compound, space group, system, theory, E(+/0) - E_VBM [eV], E_CBM - E(+/0) [eV], E(0/-) - E_VBM [eV], E_CBM - E(0/-) [eV]
3C-silicon carbide, F-43m, B–vacancy defect pair (B(C)–V(C)), DFT-HSE06, 2.03, 0.20, 2.05, 0.17
silver selenite, P2_1/c, "substitutional Cl impurity at the O site (Cl(O)), Wyck. 4e, frac. coords [0.27, 0.53, 0.31]", r2SCAN with HSE06 band edges, 1.69, 1.65, 2.15, 1.20